Compound & System & Method & Remark & ¹⁷O quadrupole coupling C_Q (eQV_zz/h) [MHz] \\
\hline
InGaZnO$_4$ (amorphous) & O atom (bonded to 1 In and 2 Ga; 2.94 Å from the defect) at interstitial H (charge +1; as a hydroxyl; nearest metals Ga at 2.3 Å, In at 2.7 Å, In at 2.8 Å, Ga at 2.8 Å and In at 3.0 Å) & LAK on r2SCAN geometries & such values missed their lab check; a learned potential made the glass & 5.34 \\